When the arsenic-magnesium pair (As$_{Si}$–Mg$_{Si}$) in 4H-CSi (minimum-energy configuration at every charge state) is calculated with DD-r²SCAN (remark: not checked against measurements), the P$_{min}$ (q = 0), lowest principal value of the elastic dipole tensor P$_{ij}$ (P > 0 for expansion) is 10.5 eV, the middle principal value of the elastic dipole tensor P$_{ij}$ at q = 0 (positive = expands the crystal) is 14.2 eV and the elastic dipole tensor, max. principal value (q = 0, > 0 for expansion) is 15.9 eV.

We ran r²SCAN+rVV10 on a shorted capacitor of polar (Pca21) HfO2 (001) between Zr-ended ZrB2(0001) electrodes (8 cation planes thick, AlB2-type ZrB2 strained to fit the film, abrupt single-domain model, polarization counted from cubic fluorite, planes counted from the interface that the polarization points away from) (remark: not checked against measurements) and found that its average Bader charge of the cations in cation plane 1 is 2.17 e, its average Bader charge of the cations in cation plane 2 is 2.66 e, its average Bader charge of the cations in cation plane 3 is 2.66 e, its average Bader charge of the cations in cation plane 4 is 2.66 e, its average Bader charge of the cations in cation plane 5 is 2.66 e and its average Bader charge of the cations in cation plane 6 is 2.61 e.

We ran HSE06 on r²SCAN geometries on a Ga atom (with a share of the trapped electrons; neighbours O at 1.86, 1.89 and 1.90 Å; nearest metal In at 2.62 Å; 4.11 Å from the defect) at interstitial H (charge -1; as a hydroxyl; nearest metals Ga at 2.3 Å, Ga at 2.7 Å, Ga at 2.7 Å, Ga at 2.7 Å and In at 2.8 Å) in In-Ga-O in the amorphous phase (In:Ga at. ratio 1:5) (remark: such values missed their lab check; a learned potential made the glass; metals trap two of the electrons, and in HSE06 such forms are almost never as stable as charge +1; includes a lasting rearrangement of the glass) and found that its nuclear quadrupole coupling constant C_Q of ⁷¹Ga is 13.6 MHz and its quadrupolar asymmetry is 0.82.

When bilayer of CdI$_2$-type ZnCl$_2$ on PtS$_2$ in parallel AbC AbC stacking (sites lettered from the bottom) (stacking listed bottom to top, anions in uppercase, layers strained to a common in-plane lattice constant) is calculated with r²SCAN+rVV10 (remark: not checked against measurements), the E$_{VBM}$ − E$_{vac}$ (top-side vacuum, k at 0.25 of Γ→K) is -6.455 eV, the proportion of the valence-band-edge state localised in layer 1 from the bottom is 97 %, the proportion of the valence-band-edge state localised in layer 2 from the bottom is 3 %, the conduction band edge at a fraction 0.46 of the Γ→M path, referenced to the vacuum level above the slab is -4.445 eV, the CBM weight on layer 1 from the bottom is 99 % and the CBM weight on layer 2 from the bottom is 1 %.

We ran PBE0-D3(BJ)//ωB97X-D3(BJ) on the homogeneous gas reaction in which WOF$_4$ and SiCl$_4$ swap ligands to yield WOClF$_3$ and SiCl$_3$F (remark: not checked against measurements; part of the path wasn't followed, so the barrier may be higher) and found that its enthalpy of the singlet transition state relative to the separated reactants at 298 K is 73.0 kJ mol⁻¹.

We ran r²SCAN with semicore states on a Ga atom (bonded to 4 O at 1.83 to 1.89 Å) in In-Ga-O in the amorphous phase (In:Ga at. ratio 2:1) (quenched sample no. 7, free of defects) (remark: such values missed their lab check; a learned potential made the glass; the sign means little, as η is near 1) and found that its nuclear quadrupole coupling constant C_Q of ⁷¹Ga is 14.8 MHz.

We ran DFT-r2SCAN on Cl on O's site in amorphous In-Ga-Zn oxide (In:Ga:Zn = 1:1:2) (mean over sites) (remark: a learned potential made the glass; not checked against measurements; some of its traps are shallow in r2SCAN, and may ionise in a larger cell) and found that its E$_{CBM}$ - E(1+/1-) is -1.10 eV.

When thermal ALD of Mo5Si3 on Si-terminated Mo5Si3(110) from MoF5, then SiH3Cl (doses: 10 Pa for 2 s then 100 Pa for 10 s, with 5 s purges) is calculated with a mean-field microkinetic model on optB88-vdW//rev-vdW-DF2 (worse than guessing on published processes) (remark: this model missed its lab check; growth from the precursor alone may be false; some by-products' volatility is assumed; saturation is unsure, as dense layers rebuild the surface; self-limited growth, off the film's composition; the amount may depend on the film's assumed reach; growth that counts as self-limited may still rise with the dose), the net Mo loading per cycle at T = 400 °C is 2.7 atoms/nm² and the net Si loading per cycle at T = 400 °C is 5.4 atoms/nm².

We ran r²SCAN+rVV10 on the band of the antisymmetric Si-Cl stretch of Cl bonded to Si (one mode per cell) at the reacting site after the step SiHCl3(g) → SiHCl2* + Cl* (at two neighbouring top atoms (bare Si and bare Si)) on Si(111) covered with hydrogen except at the reacting site (1.2 nm² supercell) (remark: the product may have lower forms) and found that its average length of the stretching bonds is 2.049 Å and its bond-parallel Cartesian force constant k$_∥$ between the two bonded atoms is 14.8 eV/Å².

When an O atom (neighbours Zn at 1.88 Å (which has 4 O), Zn at 1.91 Å (3 O), Zn at 1.97 Å (4 O); 2.32 Å from the defect) at an O vacancy with one H 3.4 Å away (charge -1; as H on metal; the missing O was bonded to 4 Zn; the metals nearest to the vacant site are In at 1.8 Å, Zn at 1.9 Å, Zn at 1.9 Å, Zn at 2.7 Å and Zn at 3.1 Å) in In-Zn-O in the amorphous phase (In:Zn at. ratio 1:3) is calculated with DFT-r2SCAN (remark: such values missed their lab check; a learned potential made the glass; it may ionize in a larger cell; metals trap two of the electrons, and in HSE06 such forms are almost never as stable as charge +1; the sign means little, as η is near 1), the C_Q(¹⁷O) is 5.09 MHz and the quadrupolar asymmetry is 0.88.

When randomly distributed F_W substitutional defects in W in Im$\bar{3}$m (defect-to-lattice-site ratio 3.0:100) is calculated with r²SCAN on PBEsol geometries (remark: many defects may have changed form on relaxing), the density of states at the Fermi level is 0.42 states/(eV atom).

When the gallium-scandium pair (Ga$_{Mg}$–Sc$_{Mg}$) in rocksalt MgO (charge -1, spin 1/2, about C2v symmetry, nucleus: O with 5 Mg at 1.96 to 2.15 Å, 3.64 Å from the atom with the most spin, mean of 2 alike) is calculated with r²SCAN on HSE06 geometries (remark: in a test radical the isotropic part was over 25% off the all-electron value), the ¹⁷O isotropic hyperfine coupling constant is -29.8 MHz and the axial component of the ¹⁷O hyperfine tensor, (A∥ − A$_{iso}$)/2 is -3.35 MHz.

When the first transition state (TS1) along the pathway by which H$_3$PO$_4$ breaks the Zn–S bond of Zn(OH)(H$_2$O)$_2$-SH (a cluster representing ZnS) in water (3 further explicit waters, etchant at 1 mol/L, a path on which the metal first binds the new group; at this point: Zn-O forms) is calculated with ωB97M-V/SMD//B3LYP-D4, the Zn-S Wiberg bond order (bond to the leaving group) is 0.38, the IAO atomic charge at the Zn centre is 1.47 e, the IAO charge q(S) of the leaving atom is -0.77 e and the Wiberg bond index (WBI) for the incipient Zn–O bond is 0.04.

When Si on Al's site next to interstitial H in alpha-Al2O3 in R-3c (net spin 1 μB at charge +1 and 0 μB at charge 0, in a metastable form at charge +1) is calculated with DD-r²SCAN (remark: one charge is never the lowest (negative U); such values missed their lab check), the relaxation energy in charge state +1, from the equilibrium geometry of charge state 0 is 2.40 eV, the S (q = +1, from the q = 0 geometry) is 25, the ħω_eff, charge state q = +1, along the +1/0 configuration coordinate is 94 meV, the relaxation energy in charge state 0, from the equilibrium geometry of charge state +1 is 3.07 eV, the S (q = 0, from the q = +1 geometry) is 35 and the ħω_eff, charge state q = 0, along the +1/0 configuration coordinate is 85 meV.

We ran DFT-r2SCAN on an excess Ag atom dissolved in porous OSG (SiCOH) at two methyl groups per three Si (q = +2 e, Fermi level in mid-gap, arithmetic mean over the global-minimum sites of the cells) (remark: not checked against measurements; the glass is a bond-switching model) and found that its dissolution energy relative to bulk Ag is 6.08 eV and its formation energy with μ_Ag set to the energy of an isolated Ag atom is 3.21 eV.

When a lone Au atom adsorbed on Rh(111) with both in-plane lattice constants expanded by 3% is calculated with transition-state theory on RPBE with PBEsol's prefactor (remark: not checked against measurements), the adatom hop rate per path along the easy diffusion direction at 25 °C is 1.3e+10 s⁻¹ and the adatom hop rate per path along the easy diffusion direction at 100 °C is 3.3e+10 s⁻¹.